r2SCAN meta-GGA predicts that YZnAsO in P4/nmm (on the lattice of YZnPO) has a mean distance to the nearest neighbour of 2.369 Å and a mean distance from the As site to its 4 nearest neighbours of 2.512 Å.
optPBE-vdW predicts that Zr3S3SeTe2 in Cm has a theoretical smallest direct gap of 0.468 eV.
DFT (PBEsol) gives BaYSe2F in P4/mmm a volume of 26 Å³ per atom.
EAM (force field) predicts that L12 TiAl3 (+1.5% shear deformation between [110] and [001]) has an energy relative to the unstrained cell of 0.847 meV/atom and a shear stress of 1.089 GPa.